[r2SCAN meta-GGA] diamond-cubic germanium, Bi_Ge–C_Ge, experimental lattice constants, q = -1 (remark: such values missed their lab check; one k-point can split like atoms by about 0.3 eV): initial-state Ge 2p binding-energy shift from the perfect crystal (mean over 2 atoms 4.7 Å from the defect's centre) = -0.32 eV, initial-state Ge 2p binding-energy shift from the perfect crystal (one atom 4.9 Å from the defect's centre) = -0.21 eV, initial-state Ge 2p binding-energy shift from the perfect crystal (one atom 5.4 Å from the defect's centre) = -0.21 eV